DFT results

compound  system  method  remark  C_Q (e²qQ/h) of ¹⁷O [MHz]
amorphous In-Ga oxide (In:Ga = 1:5)  O atom (bonded to 1 In and 2 Ga; 2.83 Å from the defect) at interstitial H (charge -1; as H on metal; nearest metals Ga at 1.5 Å, Ga at 2.6 Å, Ga at 2.7 Å, In at 2.8 Å and Ga at 3.1 Å)  HSE06 on r2SCAN geometries  such values missed their lab check; a learned potential made the glass; usually not the lowest form at this charge; includes a lasting rearrangement of the glass  3.28
amorphous In-Ga-Zn oxide (In:Ga:Zn = 1:3:6)  O atom (bonded to 2 Ga and 1 Zn; 3.05 Å from the defect) at an O vacancy (charge 0; the missing O was bonded to 1 Ga and 3 Zn; nearest metals Ga at 1.4 Å, Zn at 1.7 Å, Zn at 1.8 Å, Zn at 2.5 Å and Zn at 3.5 Å)  LAK on r2SCAN geometries  such values missed their lab check; a learned potential made the glass  3.81